{"formula": "Na3Mn2O5", "sg": "P1, #1", "xc": "r²SCAN+U", "cell volume per atom [Å^3/atom]": 10}